Relaxed structures from a DFT study of Ni substituting for W at the (114)[1-10] symmetric tilt grain boundary in C11b WSi2

They can include metastable forms and reference structures, such as a clean host or a free molecule. Learned potentials proposed many of the starting structures, and made any amorphous part.

A periodic cell (NiSi96W47), relaxed in r2SCAN with the first 24 atoms held:
144
Lattice="6.8128 -5.9878 0 6.8128 5.9878 0 0 0 24.0096" pbc="T T T"
Si 7.663 -3.423 0.211
Si 5.392 2.565 0.211
Si 9.934 2.565 0.211
W 2.41 -1.005 0.593
W 6.952 -1.005 0.593
W 11.494 -1.005 0.593
Si 2.732 1.498 1.086
Si 7.274 1.498 1.086
Si 11.815 1.498 1.086
Si 4.811 -1.777 1.706
Si 9.353 -1.777 1.706
Si 7.082 4.211 1.706
Si 1.899 0.114 22.129
Si 6.441 0.114 22.129
Si 10.982 0.114 22.129
Si 6.487 -2.533 22.416
Si 4.215 3.455 22.416
Si 8.757 3.455 22.416
W 6.388 -5.093 22.952
W 4.117 0.895 22.952
W 8.659 0.895 22.952
Si 4.546 -1.522 23.356
Si 9.088 -1.522 23.356
Si 6.817 4.466 23.356
W 7.194 -5.242 2.116
W 4.924 0.748 2.115
W 9.465 0.746 2.116
Si 7.097 -2.685 2.593
Si 4.825 3.304 2.594
Si 9.367 3.303 2.592
Si 2.605 -0.1 3.073
Si 7.148 -0.101 3.072
Si 11.689 -0.102 3.073
W 4.855 -3.528 3.569
W 9.397 -3.525 3.574
W 7.126 2.463 3.573
Si 4.864 -0.942 4.093
Si 9.407 -0.941 4.102
Si 7.135 5.047 4.101
Si 7.126 -4.378 4.547
Si 4.854 1.612 4.546
Si 9.396 1.609 4.546
W 2.591 -1.81 5.056
W 7.132 -1.81 5.055
W 4.862 4.175 5.068
Si 11.666 0.746 5.56
Si 2.579 0.755 5.564
Si 7.129 0.752 5.559
Si 4.854 -2.67 6.019
Si 9.394 -2.655 6.045
Si 7.124 3.328 6.039
W 0.308 -0.091 6.533
W 4.853 -0.088 6.533
W 9.395 -0.089 6.536
Si 7.12 -3.505 7.054
Si 4.848 2.493 7.061
Si 9.392 2.487 7.051
Si 2.57 -0.924 7.531
Si 7.123 -0.927 7.534
Si 11.655 -0.937 7.549
W 2.577 1.625 8.041
W 7.11 1.618 8.037
W 11.649 1.609 8.021
Si 4.837 -1.816 8.434
Si 9.371 -1.771 8.541
Si 7.102 4.22 8.529
Si 4.848 0.773 8.93
Si 7.126 -5.229 8.981
Si 9.377 0.766 8.984
W 7.077 -2.647 9.463
W 4.814 3.307 9.512
W 9.366 3.354 9.476
Si 2.59 -0.115 10.116
Si 7.067 -0.136 10.12
Si 11.662 -0.144 10.128
Si 4.831 -3.473 10.372
Si 7.134 2.509 10.414
Si 9.4 -3.445 10.451
Ni 4.871 -0.975 10.581
W 9.395 -0.864 10.984
W 7.186 5.087 10.957
Si 6.802 -4.448 11.331
Si 4.528 1.294 11.342
Si 9.135 1.605 11.361
Si 3.845 -2.41 12.191
Si 5.901 3.359 12.197
Si 8.184 -2.562 12.25
W 6.778 0.96 12.543
W 2.088 1.032 12.62
W 11.262 1.055 12.566
Si 1.871 -1.483 13.056
Si 10.913 -1.479 13.075
Si 6.398 -1.506 13.182
Si 6.562 -4.18 13.714
Si 4.267 1.777 13.693
Si 8.86 1.789 13.712
W 4.221 -0.75 14.147
W 6.457 5.242 14.097
W 8.747 -0.727 14.153
Si 4.286 -3.297 14.611
Si 8.818 -3.294 14.616
Si 6.547 2.686 14.586
Si 1.952 0.105 15.078
Si 6.503 0.121 15.09
Si 11.053 0.101 15.083
W 8.786 3.532 15.548
W 6.521 -2.464 15.613
W 4.247 3.528 15.575
Si 6.503 -5.04 16.105
Si 8.776 0.949 16.113
Si 4.235 0.953 16.11
Si 6.512 4.374 16.545
Si 4.239 -1.603 16.559
Si 8.785 -1.607 16.574
W 8.77 -4.18 17.071
W 6.501 1.816 17.068
W 11.039 1.813 17.067
Si 1.955 -0.756 17.569
Si 11.041 -0.753 17.569
Si 6.499 -0.75 17.579
Si 4.224 2.661 18.049
Si 8.768 2.661 18.047
Si 6.498 -3.329 18.06
W 4.219 0.085 18.538
W 8.766 0.088 18.544
W 13.305 0.084 18.532
Si 4.218 -2.487 19.069
Si 8.759 -2.487 19.071
Si 6.488 3.501 19.065
Si 1.948 0.924 19.549
Si 6.49 0.928 19.547
Si 11.034 0.924 19.549
W 1.939 -1.626 20.031
W 6.481 -1.627 20.038
W 11.024 -1.627 20.033
Si 6.494 -4.223 20.525
Si 4.224 1.766 20.524
Si 8.766 1.767 20.524
Si 4.19 -0.765 20.984
Si 8.732 -0.764 20.985
Si 6.461 5.222 20.983
W 4.242 -3.345 21.502
W 8.783 -3.347 21.502
W 6.512 2.643 21.502

A periodic cell (NiSi96W47), relaxed in r2SCAN with the first 24 atoms held:
144
Lattice="6.8128 -5.9878 0 6.8128 5.9878 0 0 0 24.0096" pbc="T T T"
Si 7.663 -3.423 0.211
Si 5.392 2.565 0.211
Si 9.934 2.565 0.211
W 2.41 -1.005 0.593
W 6.952 -1.005 0.593
W 11.494 -1.005 0.593
Si 2.732 1.498 1.086
Si 7.274 1.498 1.086
Si 11.815 1.498 1.086
Si 4.811 -1.777 1.706
Si 9.353 -1.777 1.706
Si 7.082 4.211 1.706
Si 1.899 0.114 22.129
Si 6.441 0.114 22.129
Si 10.982 0.114 22.129
Si 6.487 -2.533 22.416
Si 4.215 3.455 22.416
Si 8.757 3.455 22.416
W 6.388 -5.093 22.952
W 4.117 0.895 22.952
W 8.659 0.895 22.952
Si 4.546 -1.522 23.356
Si 9.088 -1.522 23.356
Si 6.817 4.466 23.356
W 7.213 -5.237 2.116
W 4.943 0.75 2.114
W 9.485 0.751 2.116
Si 7.113 -2.681 2.595
Si 4.842 3.306 2.594
Si 9.384 3.307 2.596
Si 2.629 -0.099 3.074
Si 7.172 -0.097 3.075
Si 11.713 -0.097 3.075
W 4.882 -3.522 3.571
W 9.424 -3.523 3.568
W 7.153 2.466 3.57
Si 4.899 -0.938 4.1
Si 9.441 -0.936 4.102
Si 7.17 5.052 4.104
Si 4.89 1.614 4.547
Si 7.161 -4.372 4.551
Si 9.431 1.615 4.552
W 2.631 -1.805 5.063
W 7.173 -1.805 5.061
W 4.904 4.183 5.059
Si 2.628 0.757 5.559
Si 7.171 0.758 5.566
Si 11.711 0.759 5.566
Si 4.902 -2.657 6.043
Si 9.443 -2.655 6.038
Si 7.173 3.336 6.046
W 0.364 -0.08 6.538
W 4.904 -0.086 6.528
W 9.447 -0.082 6.533
Si 7.177 -3.493 7.063
Si 4.91 2.49 7.051
Si 9.448 2.491 7.068
Si 2.635 -0.927 7.541
Si 7.176 -0.923 7.541
Si 11.721 -0.918 7.532
W 2.641 1.621 8.02
W 7.183 1.629 8.034
W 11.716 1.629 8.036
Si 4.906 -1.783 8.522
Si 9.438 -1.764 8.512
Si 7.177 4.233 8.535
Si 7.19 -5.199 8.992
Si 4.931 0.751 8.953
Si 9.46 0.764 8.986
W 7.17 -2.651 9.49
W 9.418 3.341 9.516
W 4.895 3.352 9.474
Si 2.663 -0.134 10.073
Si 7.213 -0.123 10.13
Si 11.719 -0.105 10.102
Si 4.931 -3.476 10.447
Si 9.483 -3.441 10.381
Si 7.167 2.546 10.428
W 4.995 -0.925 10.943
W 9.512 -0.929 10.953
W 7.215 5.155 10.982
Si 4.674 1.526 11.26
Si 6.969 -4.41 11.434
Si 9.12 1.512 11.385
Si 3.67 -2.575 12.238
Ni 2.584 0.997 12.169
Si 5.989 3.434 12.245
Si 8.335 -2.681 12.303
W 6.678 1.014 12.611
W 11.323 0.963 12.555
Si 1.823 -1.307 13.042
Si 6.361 -1.476 13.058
Si 10.886 -1.528 13.084
Si 4.246 1.781 13.657
Si 8.786 1.785 13.718
Si 6.527 -4.219 13.771
W 8.678 -0.779 14.119
W 4.133 -0.714 14.088
W 6.359 5.21 14.158
Si 4.247 -3.305 14.575
Si 6.513 2.676 14.594
Si 8.732 -3.308 14.657
Si 1.867 0.098 15.069
Si 6.449 0.105 15.076
Si 10.975 0.107 15.076
W 6.452 -2.455 15.579
W 4.182 3.507 15.564
W 8.747 3.517 15.576
Si 6.429 -5.065 16.134
Si 4.179 0.947 16.087
Si 8.724 0.938 16.104
Si 4.179 -1.608 16.541
Si 8.732 -1.616 16.556
Si 6.461 4.361 16.567
W 8.714 -4.19 17.068
W 6.45 1.8 17.067
W 10.991 1.803 17.063
Si 1.912 -0.758 17.56
Si 6.451 -0.755 17.572
Si 10.998 -0.762 17.571
Si 4.186 2.653 18.047
Si 8.728 2.659 18.037
Si 6.448 -3.333 18.054
W 4.182 0.083 18.53
W 8.727 0.077 18.532
W 13.269 0.078 18.547
Si 4.184 -2.49 19.063
Si 8.727 -2.494 19.068
Si 6.457 3.492 19.068
Si 6.461 0.92 19.546
Si 11.002 0.921 19.546
Si 1.919 0.918 19.553
W 1.916 -1.632 20.031
W 6.458 -1.63 20.031
W 10.999 -1.631 20.032
Si 6.474 -4.225 20.526
Si 4.203 1.764 20.523
Si 8.746 1.763 20.521
Si 4.172 -0.768 20.981
Si 8.716 -0.768 20.984
Si 6.444 5.218 20.986
W 4.228 -3.347 21.5
W 8.771 -3.348 21.504
W 6.5 2.639 21.501

A periodic cell (NiSi96W47), relaxed in r2SCAN with the first 24 atoms held:
144
Lattice="6.8128 -5.9878 0 6.8128 5.9878 0 0 0 24.0096" pbc="T T T"
Si 7.663 -3.423 0.211
Si 5.392 2.565 0.211
Si 9.934 2.565 0.211
W 2.41 -1.005 0.593
W 6.952 -1.005 0.593
W 11.494 -1.005 0.593
Si 2.732 1.498 1.086
Si 7.274 1.498 1.086
Si 11.815 1.498 1.086
Si 4.811 -1.777 1.706
Si 9.353 -1.777 1.706
Si 7.082 4.211 1.706
Si 1.899 0.114 22.129
Si 6.441 0.114 22.129
Si 10.982 0.114 22.129
Si 6.487 -2.533 22.416
Si 4.215 3.455 22.416
Si 8.757 3.455 22.416
W 6.388 -5.093 22.952
W 4.117 0.895 22.952
W 8.659 0.895 22.952
Si 4.546 -1.522 23.356
Si 9.088 -1.522 23.356
Si 6.817 4.466 23.356
W 7.196 -5.236 2.114
W 4.925 0.752 2.113
W 9.468 0.752 2.114
Si 7.098 -2.678 2.595
Si 4.827 3.31 2.596
Si 9.37 3.311 2.595
Si 2.607 -0.092 3.075
Si 7.15 -0.092 3.075
Si 11.692 -0.093 3.075
W 4.858 -3.516 3.569
W 9.399 -3.515 3.57
W 7.129 2.473 3.57
Si 4.868 -0.928 4.1
Si 9.41 -0.928 4.102
Si 7.139 5.059 4.103
Si 7.129 -4.365 4.549
Si 4.858 1.624 4.549
Si 9.399 1.624 4.549
W 2.594 -1.795 5.059
W 7.138 -1.796 5.058
W 4.865 4.193 5.061
Si 2.586 0.768 5.564
Si 7.129 0.772 5.565
Si 11.67 0.769 5.562
Si 4.858 -2.643 6.037
Si 9.4 -2.642 6.041
Si 7.129 3.346 6.044
W 0.314 -0.069 6.538
W 4.856 -0.067 6.526
W 9.399 -0.07 6.532
Si 7.124 -3.482 7.057
Si 4.854 2.506 7.061
Si 9.395 2.51 7.061
Si 2.579 -0.905 7.542
Si 7.121 -0.903 7.533
Si 11.665 -0.91 7.537
W 2.581 1.644 8.029
W 7.118 1.648 8.027
W 11.661 1.642 8.02
Si 4.839 -1.747 8.508
Si 9.384 -1.74 8.521
Si 7.11 4.236 8.533
Si 7.128 -5.197 8.981
Si 4.859 0.788 8.973
Si 9.39 0.799 8.979
W 7.094 -2.626 9.481
W 4.824 3.366 9.51
W 9.359 3.367 9.486
Si 2.575 -0.107 10.117
Si 7.124 -0.095 10.102
Si 11.655 -0.101 10.084
Si 4.849 -3.436 10.394
Si 9.392 -3.446 10.396
Si 7.128 2.551 10.431
W 4.888 -0.872 10.924
W 9.406 -0.869 10.937
W 7.151 5.131 10.987
Si 6.818 -4.41 11.347
Si 4.554 1.54 11.357
Si 9.122 1.567 11.384
Si 8.193 -2.555 12.201
Si 5.859 3.427 12.224
Si 3.741 -2.582 12.258
W 11.36 1.009 12.53
W 2.128 1.033 12.614
W 6.747 0.97 12.572
Si 6.319 -1.507 12.993
Si 1.837 -1.509 13.071
Si 10.744 -1.449 13.101
Si 6.603 -4.222 13.734
Si 4.277 1.784 13.718
Si 8.887 1.582 13.764
W 4.179 -0.756 14.116
W 6.456 5.227 14.116
Ni 8.715 -0.811 14.48
Si 4.294 -3.319 14.582
Si 8.808 -3.303 14.64
Si 6.559 2.661 14.57
Si 6.528 0.06 15.032
Si 1.944 0.07 15.076
Si 11.036 0.088 15.052
W 6.52 -2.48 15.595
W 4.235 3.521 15.576
W 8.79 3.475 15.566
Si 6.498 -5.071 16.107
Si 4.235 0.921 16.102
Si 8.772 0.934 16.155
Si 4.239 -1.624 16.543
Si 6.51 4.356 16.544
Si 8.771 -1.662 16.63
W 6.495 1.784 17.044
W 8.77 -4.204 17.071
W 11.036 1.79 17.052
Si 1.955 -0.779 17.563
Si 6.487 -0.77 17.567
Si 11.043 -0.77 17.566
Si 6.492 -3.343 18.048
Si 4.224 2.644 18.049
Si 8.764 2.65 18.043
W 4.215 0.069 18.536
W 8.76 0.069 18.536
W 13.305 0.067 18.535
Si 4.216 -2.499 19.062
Si 8.757 -2.507 19.08
Si 6.486 3.486 19.061
Si 6.484 0.912 19.546
Si 11.034 0.912 19.547
Si 1.948 0.906 19.55
W 1.938 -1.642 20.026
W 6.481 -1.637 20.035
W 11.022 -1.638 20.034
Si 6.493 -4.231 20.524
Si 4.223 1.757 20.524
Si 8.764 1.759 20.524
Si 4.189 -0.773 20.983
Si 8.731 -0.774 20.989
Si 6.46 5.214 20.983
W 4.241 -3.351 21.496
W 8.783 -3.353 21.5
W 6.512 2.637 21.495

A periodic cell (NiSi96W47), relaxed in r2SCAN with the first 24 atoms held:
144
Lattice="6.8128 -5.9878 0 6.8128 5.9878 0 0 0 24.0096" pbc="T T T"
Si 7.663 -3.423 0.211
Si 5.392 2.565 0.211
Si 9.934 2.565 0.211
W 2.41 -1.005 0.593
W 6.952 -1.005 0.593
W 11.494 -1.005 0.593
Si 2.732 1.498 1.086
Si 7.274 1.498 1.086
Si 11.815 1.498 1.086
Si 4.811 -1.777 1.706
Si 9.353 -1.777 1.706
Si 7.082 4.211 1.706
Si 1.899 0.114 22.129
Si 6.441 0.114 22.129
Si 10.982 0.114 22.129
Si 6.487 -2.533 22.416
Si 4.215 3.455 22.416
Si 8.757 3.455 22.416
W 6.388 -5.093 22.952
W 4.117 0.895 22.952
W 8.659 0.895 22.952
Si 4.546 -1.522 23.356
Si 9.088 -1.522 23.356
Si 6.817 4.466 23.356
W 7.21 -5.245 2.112
W 4.939 0.745 2.116
W 9.482 0.745 2.115
Si 7.109 -2.687 2.588
Si 4.839 3.3 2.594
Si 9.38 3.301 2.593
Si 2.625 -0.105 3.072
Si 7.167 -0.104 3.07
Si 11.709 -0.107 3.07
W 4.878 -3.532 3.561
W 9.419 -3.531 3.566
W 7.149 2.454 3.568
Si 4.889 -0.946 4.097
Si 9.438 -0.947 4.1
Si 7.164 5.037 4.1
Si 7.154 -4.389 4.534
Si 4.884 1.604 4.548
Si 9.427 1.603 4.547
W 2.626 -1.82 5.056
W 7.164 -1.82 5.058
W 4.894 4.164 5.059
Si 2.62 0.741 5.561
Si 7.167 0.745 5.56
Si 11.703 0.737 5.552
Si 4.887 -2.675 6.033
Si 9.437 -2.671 6.044
Si 7.167 3.309 6.037
W 0.356 -0.107 6.521
W 4.898 -0.1 6.535
W 9.436 -0.103 6.532
Si 7.16 -3.552 6.987
Si 4.895 2.472 7.062
Si 9.445 2.471 7.056
Si 2.629 -0.942 7.547
Si 7.168 -0.941 7.513
Si 11.705 -0.948 7.544
W 2.609 1.616 8.04
W 7.181 1.588 8.025
W 11.718 1.596 8.009
Si 4.91 -1.791 8.506
Si 9.392 -1.78 8.536
Si 7.165 4.185 8.504
Si 7.182 -5.235 8.967
Si 4.94 0.745 8.981
Si 9.482 0.752 8.992
Ni 7.091 -2.721 9.125
W 4.848 3.32 9.492
W 9.421 3.318 9.49
Si 2.688 -0.135 10.135
Si 11.762 -0.139 10.102
Si 7.272 -0.21 10.168
Si 5.067 -3.421 10.36
Si 9.33 -3.428 10.403
Si 7.14 2.482 10.4
W 5.028 -0.928 10.922
W 7.303 5.024 10.912
W 9.592 -0.9 10.973
Si 4.454 1.468 11.335
Si 9.053 1.484 11.345
Si 6.624 -4.704 11.49
Si 3.679 -2.592 12.126
Si 5.925 3.432 12.155
Si 8.335 -2.506 12.334
W 2.02 1.056 12.612
W 6.559 1.041 12.655
W 11.103 1.009 12.69
Si 1.838 -1.485 13.087
Si 6.388 -1.479 13.078
Si 10.912 -1.49 13.141
Si 4.228 1.795 13.702
Si 8.759 1.816 13.701
Si 6.488 -4.16 13.752
W 4.156 -0.73 14.096
W 8.698 -0.71 14.135
W 6.421 5.27 14.087
Si 4.203 -3.275 14.607
Si 8.765 -3.29 14.638
Si 6.482 2.711 14.606
Si 1.921 0.117 15.077
Si 6.455 0.122 15.091
Si 11.008 0.129 15.108
W 6.464 -2.442 15.587
W 4.194 3.544 15.584
W 8.732 3.55 15.575
Si 6.458 -5.031 16.113
Si 4.19 0.957 16.102
Si 8.728 0.97 16.113
Si 4.191 -1.593 16.546
Si 8.734 -1.591 16.565
Si 6.465 4.393 16.551
W 8.73 -4.168 17.074
W 6.455 1.823 17.077
W 11.001 1.823 17.081
Si 1.92 -0.744 17.57
Si 6.459 -0.741 17.575
Si 11.004 -0.743 17.579
Si 6.462 -3.318 18.054
Si 4.191 2.667 18.056
Si 8.732 2.671 18.052
W 4.189 0.094 18.537
W 8.732 0.094 18.542
W 13.275 0.094 18.539
Si 4.191 -2.478 19.068
Si 8.733 -2.48 19.07
Si 6.462 3.509 19.068
Si 1.924 0.93 19.551
Si 6.465 0.932 19.55
Si 11.008 0.932 19.552
W 1.919 -1.621 20.037
W 6.462 -1.621 20.037
W 11.003 -1.621 20.038
Si 6.478 -4.217 20.524
Si 4.206 1.77 20.524
Si 8.748 1.771 20.525
Si 4.176 -0.762 20.984
Si 8.718 -0.761 20.985
Si 6.447 5.226 20.985
W 4.231 -3.343 21.505
W 8.772 -3.343 21.505
W 6.501 2.645 21.505

A periodic cell (NiSi96W47), relaxed in r2SCAN with the first 24 atoms held:
144
Lattice="6.8128 -5.9878 0 6.8128 5.9878 0 0 0 24.0096" pbc="T T T"
Si 7.663 -3.423 0.211
Si 5.392 2.565 0.211
Si 9.934 2.565 0.211
W 2.41 -1.005 0.593
W 6.952 -1.005 0.593
W 11.494 -1.005 0.593
Si 2.732 1.498 1.086
Si 7.274 1.498 1.086
Si 11.815 1.498 1.086
Si 4.811 -1.777 1.706
Si 9.353 -1.777 1.706
Si 7.082 4.211 1.706
Si 1.899 0.114 22.129
Si 6.441 0.114 22.129
Si 10.982 0.114 22.129
Si 6.487 -2.533 22.416
Si 4.215 3.455 22.416
Si 8.757 3.455 22.416
W 6.388 -5.093 22.952
W 4.117 0.895 22.952
W 8.659 0.895 22.952
Si 4.546 -1.522 23.356
Si 9.088 -1.522 23.356
Si 6.817 4.466 23.356
W 7.199 -5.238 2.114
W 4.928 0.75 2.114
W 9.47 0.751 2.114
Si 7.101 -2.681 2.596
Si 4.83 3.308 2.597
Si 9.372 3.308 2.595
Si 2.611 -0.094 3.076
Si 7.154 -0.096 3.075
Si 11.694 -0.095 3.077
W 4.861 -3.52 3.57
W 9.404 -3.518 3.572
W 7.133 2.469 3.569
Si 4.872 -0.933 4.1
Si 9.415 -0.933 4.105
Si 7.144 5.055 4.103
Si 4.863 1.62 4.55
Si 7.134 -4.369 4.551
Si 9.406 1.618 4.551
W 2.601 -1.8 5.061
W 7.142 -1.802 5.061
W 4.872 4.189 5.065
Si 2.595 0.765 5.568
Si 7.136 0.762 5.561
Si 11.677 0.762 5.569
Si 4.865 -2.653 6.04
Si 9.407 -2.65 6.047
Si 7.137 3.339 6.041
W 0.322 -0.075 6.533
W 4.866 -0.076 6.525
W 9.406 -0.076 6.539
Si 7.132 -3.493 7.062
Si 4.863 2.502 7.065
Si 9.406 2.496 7.057
Si 2.588 -0.913 7.539
Si 7.131 -0.919 7.534
Si 11.67 -0.915 7.553
W 2.592 1.638 8.037
W 7.134 1.637 8.021
W 11.671 1.633 8.038
Si 4.843 -1.762 8.502
Si 9.384 -1.761 8.536
Si 7.118 4.228 8.52
Si 7.147 -5.22 8.981
Si 4.87 0.782 8.967
Si 9.413 0.781 8.985
W 7.094 -2.642 9.493
W 4.821 3.355 9.507
W 9.37 3.353 9.487
Si 2.615 -0.1 10.13
Si 7.137 -0.109 10.066
Si 11.673 -0.116 10.159
Si 4.85 -3.441 10.419
Si 9.369 -3.435 10.443
Si 7.118 2.533 10.404
W 4.928 -0.878 10.903
W 9.41 -0.875 10.986
W 7.218 5.088 10.953
Si 6.789 -4.472 11.342
Si 4.535 1.522 11.357
Si 9.092 1.569 11.351
Si 3.702 -2.54 12.227
Si 5.968 3.405 12.239
Si 8.195 -2.565 12.315
W 6.745 0.988 12.543
W 11.19 1.041 12.641
W 2.075 1.021 12.65
Si 6.272 -1.481 13.019
Si 1.806 -1.497 13.088
Si 10.921 -1.489 13.075
Si 6.54 -4.18 13.726
Si 4.242 1.82 13.707
Si 8.855 1.81 13.713
W 4.146 -0.716 14.074
W 8.762 -0.71 14.112
W 6.441 5.262 14.134
Si 8.782 -3.281 14.644
Si 4.329 -3.242 14.619
Si 6.535 2.667 14.601
Si 6.478 0.023 15.056
Si 1.922 0.103 15.107
Si 11.024 0.103 15.099
W 4.236 3.521 15.58
W 8.763 3.537 15.576
Ni 6.538 -2.645 15.832
Si 6.488 -5.055 16.13
Si 4.214 0.942 16.087
Si 8.764 0.946 16.09
Si 4.251 -1.621 16.529
Si 8.725 -1.624 16.527
Si 6.498 4.365 16.551
W 8.762 -4.19 17.085
W 6.483 1.776 17.052
W 11.028 1.808 17.07
Si 1.952 -0.765 17.569
Si 6.485 -0.77 17.575
Si 11.021 -0.764 17.568
Si 4.215 2.656 18.043
Si 8.755 2.656 18.04
Si 6.49 -3.363 18.078
W 4.218 0.073 18.521
W 8.747 0.073 18.522
W 13.293 0.069 18.544
Si 4.205 -2.498 19.061
Si 8.757 -2.497 19.065
Si 6.48 3.488 19.06
Si 6.483 0.917 19.541
Si 11.023 0.917 19.548
Si 1.942 0.913 19.555
W 1.934 -1.636 20.034
W 6.476 -1.634 20.022
W 11.017 -1.636 20.034
Si 6.489 -4.228 20.528
Si 4.219 1.761 20.521
Si 8.759 1.76 20.52
Si 4.183 -0.771 20.982
Si 8.731 -0.769 20.982
Si 6.457 5.214 20.984
W 4.238 -3.348 21.502
W 8.78 -3.349 21.503
W 6.509 2.636 21.493

A slab (NiSi96W47), relaxed in r2SCAN with the first 24 atoms held:
144
Lattice="6.8128 -5.9878 0 6.8128 5.9878 0 0 0 37.21" pbc="T T F"
Si 1.984 0.124 16.901
Si 6.526 0.124 16.901
Si 11.068 0.124 16.901
Si 6.538 -2.527 17.208
Si 4.267 3.461 17.208
Si 8.809 3.461 17.208
W 6.48 -5.102 17.763
W 4.209 0.886 17.763
W 8.751 0.886 17.763
Si 4.564 -1.54 18.155
Si 9.106 -1.54 18.155
Si 6.835 4.448 18.155
Si 7.688 -3.392 19.041
Si 5.416 2.596 19.041
Si 9.958 2.596 19.041
W 2.389 -0.975 19.374
W 6.931 -0.975 19.374
W 11.473 -0.975 19.374
Si 2.749 1.519 19.88
Si 7.291 1.519 19.88
Si 11.833 1.519 19.88
Si 4.812 -1.76 20.519
Si 9.355 -1.76 20.519
Si 7.083 4.228 20.519
Si 6.554 -5.511 6.496
Si 4.283 0.477 6.496
Si 8.824 0.477 6.496
W 2.011 0.802 7.521
W 6.553 0.802 7.521
W 11.095 0.802 7.521
Si 1.989 -1.669 7.926
Si 6.531 -1.669 7.926
Si 11.073 -1.669 7.926
Si 6.546 -4.017 8.267
Si 4.276 1.971 8.267
Si 8.817 1.971 8.267
W 4.268 -0.77 8.922
W 8.81 -0.77 8.922
W 6.539 5.218 8.922
Si 4.272 -3.313 9.293
Si 8.814 -3.313 9.293
Si 6.543 2.675 9.293
Si 1.999 0.069 9.886
Si 6.541 0.069 9.886
Si 11.082 0.069 9.886
W 6.542 -2.484 10.414
W 4.271 3.503 10.414
W 8.813 3.504 10.414
Si 6.541 -5.044 10.832
Si 4.27 0.944 10.832
Si 8.812 0.944 10.832
Si 4.27 -1.64 11.351
Si 8.812 -1.64 11.351
Si 6.541 4.348 11.351
W 8.813 -4.191 11.863
W 6.542 1.797 11.863
W 11.084 1.797 11.863
Si 1.999 -0.769 12.36
Si 6.541 -0.769 12.36
Si 11.083 -0.769 12.36
Si 6.542 -3.347 12.845
Si 4.271 2.641 12.845
Si 8.812 2.641 12.845
W 4.27 0.079 13.333
W 8.812 0.079 13.333
W 13.354 0.079 13.333
Si 4.269 -2.494 13.857
Si 8.811 -2.494 13.857
Si 6.54 3.494 13.857
Si 2 0.923 14.329
Si 6.542 0.923 14.329
Si 11.084 0.923 14.329
W 1.998 -1.629 14.84
W 6.54 -1.629 14.84
W 11.082 -1.629 14.84
Si 6.549 -4.224 15.323
Si 4.278 1.764 15.323
Si 8.82 1.764 15.323
Si 4.258 -0.766 15.773
Si 8.8 -0.766 15.773
Si 6.529 5.222 15.773
W 4.295 -3.345 16.298
W 8.837 -3.345 16.298
W 6.566 2.643 16.298
W 7.212 -5.219 20.923
W 4.939 0.768 20.924
W 9.48 0.768 20.922
Si 7.103 -2.66 21.407
Si 4.833 3.328 21.406
Si 9.376 3.327 21.407
Si 2.626 -0.079 21.881
Si 7.164 -0.079 21.881
Si 11.707 -0.076 21.881
W 4.871 -3.506 22.367
W 9.414 -3.504 22.369
W 7.141 2.484 22.369
Si 4.888 -0.916 22.925
Si 9.429 -0.915 22.921
Si 7.16 5.074 22.921
Si 7.146 -4.356 23.365
Si 4.876 1.632 23.363
Si 9.419 1.632 23.365
W 2.621 -1.788 23.858
W 7.159 -1.788 23.859
W 4.89 4.201 23.855
Si 2.605 0.774 24.375
Si 7.16 0.774 24.374
Si 11.694 0.773 24.382
Si 9.425 -2.638 24.847
Si 7.159 3.35 24.846
Si 4.886 -2.641 24.851
W 0.351 -0.069 25.35
W 9.419 -0.069 25.349
W 4.885 -0.066 25.364
Si 7.151 -3.502 25.865
Si 4.885 2.499 25.856
Si 9.431 2.485 25.864
Si 2.617 -0.916 26.38
Si 7.152 -0.916 26.38
Si 11.697 -0.909 26.368
W 2.619 1.644 26.8
W 7.152 1.644 26.8
W 11.699 1.631 26.793
Si 4.886 -1.814 27.311
Si 9.418 -1.784 27.324
Si 7.167 4.203 27.324
Si 7.146 -5.169 27.931
Si 9.438 0.819 27.933
Si 4.885 0.864 27.897
W 7.147 -2.626 28.292
W 4.886 3.394 28.265
W 9.438 3.359 28.29
Si 2.607 0.129 28.914
Si 7.163 0.127 28.913
Si 11.699 0.085 28.896
Si 9.54 -3.514 29.282
Si 4.886 -3.423 29.305
Si 7.05 2.473 29.28
Ni 4.886 -0.96 29.444
W 9.361 -1.068 29.7
W 7.224 4.918 29.7
Si 2.813 -1.416 30.629
Si 6.96 -1.415 30.632
Si 11.699 -1.355 30.696
